compound	space group	functional	remark	K/μ	longitudinal elastic wave velocity (vl) [km s⁻¹]	sound velocity vT (shear mode) [km s⁻¹]	mean acoustic wave velocity [km s⁻¹]	Debye temperature TD [K]	minimum lattice thermal conductivity κ_min [W/mK]
monoclinic NbFePt4	C2/m	DFT (r2SCAN)	metallic, and in good metals electrons carry most of the heat	2.66	4.66	2.33	2.62	315	0.85
Sc3ON2	Immm	DFT (r2SCAN)	metallic, and in good metals electrons carry most of the heat	1.31	9.71	5.97	6.59	876	2.4
monoclinic Sr2Ca3Au2	C2/m	DFT (r2SCAN)	metallic, and in good metals electrons carry most of the heat	2.57	2.79	1.41	1.58	145	0.29
monoclinic MgV6O15	Cm	r2SCAN+U	metallic, and in good metals electrons carry most of the heat	1.82	6.10	3.43	3.82	494	1.4
monoclinic Sc2MnFeGe2C	Cm	DFT (r2SCAN)	metallic, and in good metals electrons carry most of the heat	1.66	5.94	3.43	3.81	461	1.2
monoclinic La6BiAs5	C2/m	r2SCAN+rVV10	metallic, and in good metals electrons carry most of the heat	1.63	4.37	2.54	2.82	268	0.54
Zn2(SeO3)F2	Pnma	DFT (r2SCAN)	-	2.01	5.15	2.82	3.14	408	1.1
tetragonal Zr6In2C	P4/mmm	DFT (r2SCAN)	metallic, and in good metals electrons carry most of the heat	1.79	5.26	2.98	3.31	359	0.83
monoclinic LaBiO4	P2_1/c	DFT (r2SCAN)	-	2.29	5.10	2.68	2.99	362	0.96
CaMg2In5	I4/mmm	DFT (r2SCAN)	metallic, and in good metals electrons carry most of the heat	2.06	3.59	1.95	2.17	223	0.50
triclinic C18H42O2OsP2	P-1	r2SCAN+rVV10	-	1.89	3.46	1.93	2.15	319	1.0
triclinic Er2(C2O4)(HPO3)2·4H2O	P-1	DFT (r2SCAN)	-	1.93	4.95	2.74	3.06	421	1.2